Computed values

Crystal; Symmetry; System; Method; Result
LaVO3 (lanthanum vanadite); Pnma, No. 62; (121)-oriented surface; r2SCAN meta-GGA; "adsorption energy of OH by r2SCAN -1.57 eV; adsorption energy of OOH by r2SCAN 1.98 eV; adsorption energy of OH less that of OOH by r2SCAN -3.555 eV"
Ir2MgB2; Fddd, No. 70; (111)-oriented surface, slab: large; r2SCAN meta-GGA; "adsorption energy of OH by r2SCAN -1.04 eV; adsorption energy of OOH by r2SCAN 2.39 eV; adsorption energy of OH less that of OOH by r2SCAN -3.426 eV"
θ-Ga2Cu; P4/mmm, No. 123; (101)-oriented surface; r2SCAN meta-GGA; "adsorption energy of OH by r2SCAN -0.35 eV; adsorption energy of OOH by r2SCAN 3.23 eV; adsorption energy of OH less that of OOH by r2SCAN -3.581 eV"
MoMnAs2; Pmn21; (101) surface, slab: large; r2SCAN meta-GGA; adsorption energy of OH by r2SCAN -0.871 eV
MgTiGa2; P4/mmm; (111) surface; r2SCAN meta-GGA; adsorption energy of OH by r2SCAN -1.647 eV
ZnNi6Mn; P4/mmm, No. 123; (201)-oriented surface; r2SCAN meta-GGA; adsorption energy of OH by r2SCAN -0.81 eV
Ti2Pd2Pt; Cmcm; -; r2SCAN meta-GGA; adsorption energy of OH by r2SCAN -2.07 eV
AuPd; R-3m, No. 166; (01-12)-oriented surface; r2SCAN meta-GGA; "adsorption energy of OH by r2SCAN 0.69 eV; adsorption energy of OOH by r2SCAN 3.93 eV; adsorption energy of OH less that of OOH by r2SCAN -3.244 eV"